## orthorhombic Ga₂Al₃P₃As₂ [Imm2], (100) face, 7.9 Å thick layer
r2SCAN results
remark: doubtful: it includes the strain energy of another functional's geometry
γ_surf: 0.9 J m⁻²

## tetragonal RuRhCo₂ [P4/mmm]
PBE results
lowest zone-centre optic mode frequency (negative when imaginary): 121.7 cm-1

## NiSb2O4 [P42/mbc], neutral Cu interstitial, 28-atom cell
mBJ results
remark: not the ground state; doubtful: the moment doesn't fit the electron count, so bands are partly filled on this k-mesh
net spin magnetization integrated over the cell: 8.333 μ_B
maximum local spin moment: 1.774 μ_B

## trigonal TiVMo₆N₈ [P-3m1]
MACE-MPA-0 (machine-learned potential) results
formation energy: -0.6 eV atom⁻¹